Ir-Cu-Al compound IrCu₃Al₈ (C222, No. 21), (001) plane strained biaxially by +1% by DFT (r2SCAN) -> largest Ir–ligand distance in the first coordination shell 2.582 Å, strain perpendicular to the (001) plane -0.996 %
WRuIr₂O₈ (tungsten ruthenium iridium oxide) (Cmmm, No. 65), (010) plane strained biaxially by +1% by DFT (PBE) -> largest Ir–ligand distance in the first coordination shell 2.047 Å, strain perpendicular to the (010) plane -0.499 %
Ir-Co-Al compound IrCoAl₄ (Cmmm, No. 65) by DFT (PBEsol) -> largest Ir–ligand distance in the first coordination shell 2.709 Å
IrGe (iridium germanide) (Pnma, No. 62), (001) plane strained biaxially by +0.5% by DFT (r2SCAN) -> largest Ir–ligand distance in the first coordination shell 3.179 Å, strain perpendicular to the (001) plane -0.538 %